Simulation summary

hexagonal PdCa₂Ge₃ in P6/mmm, #191 was studied in DFT (r2SCAN), where its unscreened plasma energy ħω_pl equals 3.4 eV, its rms Fermi velocity equals 0.67 ×10⁶ m/s, its DOS at EF summed over both spin channels equals 0.21 per eV per atom, its electron–phonon coupling constant λ equals 0.28, its transport e-ph coupling strength (λtr) equals 0.31 and its phonon energy at 50% of the integrated transport EPC strength λtr equals 11 meV.